CaPbTe2 (P4/mmm), neutral H interstitial, 32-atom cell, from the pure elements / PBE (remark: doubtful) / formation enthalpy: 1.40 eV